optB88-vdW run on Ni2CuIn3 (space group No. 65) finished: volume = 18.0 Å³/atom
GGA-PBEsol run on Cu2AgAu (space group P2/m), on the lattice of Pd2AgAu (remark: without LO-TO splitting) finished: highest zone-center phonon frequency = 186 cm-1
r2SCAN+SOC run on Ag2PbTe3 (space group Imm2) finished: formation energy = -0.10 eV/atom
HSE run on RuCoNi2Si8 (space group No. 123) finished: volume = 13.2 Å³/atom
GGA-PBEsol run on Y2Se3 (space group Fddd) finished: formation energy = -1.91 eV/atom
DFT-LDA run on ordered CaS0.5Te0.5 (space group No. 160) finished: formation energy = -1.64 eV/atom
PET-OMAD-S (machine-learned potential) run on Zr3STe5 (space group P3m1) (remark: doubtful: it includes the strain energy of another functional's geometry) finished: formation energy = -0.99 eV/atom
HSE run on MgY3N (space group No. 47) finished: bulk modulus = 60 GPa